According to PET-MAD-S 1.6 (machine-learned potential), tetragonal Pb₄SeSTe₂ [P4/mmm, tetragonal] has an enthalpy of mixing ΔH_mix from the P4/mmm end members Pb₂SeTe and Pb₂STe of 1.891 meV per atom.